Computed values

compound, case, method, remark, C_Q(¹⁷O) [MHz]
"indium gallium oxide (amorphous, 1 In per 1 Ga)", "O atom (bonded to 1 In and 2 Ga; 2.94 Å from the defect) at an O vacancy holding one H (charge +1; as H on metal; the missing O was bonded to 1 In and 2 Ga; nearest metals Ga at 1.9 Å, In at 2.3 Å, Ga at 2.8 Å, In at 3.5 Å and In at 3.6 Å)", HSE06 on r2SCAN geometries, such values missed their lab check; a learned potential made the glass, 5.77
"indium gallium oxide (amorphous, 1 In per 2 Ga)", "O atom (bonded to 1 In and 2 Ga; to 1 In and 3 Ga without the defect; 3.22 Å from the defect) at an O vacancy (charge 0; the missing O was bonded to 2 In and 1 Ga; nearest metals In at 1.6 Å, Ga at 1.8 Å, In at 2.7 Å, Ga at 3.0 Å and Ga at 3.3 Å)", HSE06 on r2SCAN geometries, such values missed their lab check; a learned potential made the glass, -2.71